Task: estimate the r2SCAN+D3(BJ) result for a substitutional Cl impurity at the O site (Cl_{O}) (site 3 of 6) in CdSn3Zn2O6 [Pm, monoclinic] (1 out of 12) (remark: doubtful: a label or description may not fit the structure that was computed).
Answer: doped-site bond distance d_avg, averaged over the 4 nearest neighbours 2.734 angstrom